formula & space group & method & ΔE$_{mix}$ vs. P63/m Ge$_{3}$N$_{4}$ and P63/m Si$_{3}$N$_{4}$ [meV/atom] \\
\hline
Si$_{5}$GeN$_{8}$ & Pm & DFT-r2SCAN & 10.57 \\